compound	space group	system	functional	result
CoS	C2/m	at 300 K	r²SCAN+rVV10	grain-interior phonon thermal conductivity parallel to a at 100 nm grain size 6.2 W/(m·K); lattice thermal conductivity κL of an individual 100 nm crystallite along the b axis 9.1 W/(m·K); κL along c in a single 100 nm grain 1.6 W/(m·K)
Ag₃PS₄ (silver thiophosphate)	P4̄3n	-	r2SCAN	highest linear electro-optical (Pockels) coefficient 4.19 pm/V; maximum n³r 72.6 pm/V; largest n³r divided by the dielectric constant along the field 5.45 pm/V; refractive index n 2.587
kieserite-type CoSeO₄·H₂O	-	-	r²SCAN+U	specific heat at constant volume at 298 K 0.634 J/(g K)
SrSn	Cmcm	-	r2SCAN	energy of the highest-frequency phonon mode 19 meV